First-principles data

formula & space group & method & density of states within about 0.2 eV of the Fermi level [states/eV per atom] \\
\hline
SrAuO$_{2}$ & P4/mmm & optPBE-vdW & 0.127 \\